Calculated properties

We ran r²SCAN on orthorhombic Co<sub>2</sub>NiCu in Pmm2 and found that its net magnetization is 1.1 μ_B/atom.

We ran rev-vdW-DF2 on rhombohedral Cs<sub>4</sub>ZrSnI<sub>12</sub> in R-3m and found that its electron effective mass is 0.44 mₑ.

We ran GGA-PBEsol on monoclinic ordered CuIn<sub>0.5</sub>Al<sub>0.5</sub>O<sub>2</sub> in C2/m ((001) in-plane biaxial strain of -0.5%) and found that its volume per atom is 12 Å^3/atom.

When fcc iridium is calculated with GGA-PBEsol, the stiffness matrix element C44 is 282.4 GPa, the Poisson's ratio (Voigt–Reuss–Hill average) is 0.243, the polycrystalline P-wave velocity is 5.614 km/s and the polycrystalline transverse sound velocity is 3.271 km/s. In the lab, Ir (Fm-3m) shows a C44 of 256 GPa (single crystal, 300 K), a Poisson's ratio of 0.26, a longitudinal speed of sound of 5380 m/s, or 5.38 km/s (fcc, 293 K) and a transverse speed of sound of 3050 m/s (fcc).

When LaYCuS4 in I4mm (at 15 GPa) is calculated with GGA-PBEsol, the volume per atom is 17 Å^3/atom.

We ran GGA-PBE on monoclinic YBiH<sub>2</sub>O<sub>4</sub> in Pm and found that its electron effective mass is 0.52 mₑ.

We ran revTPSS on orthorhombic ordered PtGe<sub>0.5</sub>Si<sub>0.5</sub> in Pmc2<sub>1</sub> ((001) in-plane biaxial strain of +2%, no out-of-plane cell relaxation) and found that its average DOS within approximately ±0.2 eV of the Fermi level is 0.251 states/eV per atom.

We ran r²SCAN on tetragonal Nb<sub>2</sub>CN in P4/nmm and found that its average DOS within approximately ±0.2 eV of the Fermi level is 0.402 states/eV per atom.